Computed values

r2SCAN meta-GGA predicts that NaYbS2 in R-3m (+2% uniaxial strain along [0001]) has an average strain perpendicular to the loading direction of -0.326 %.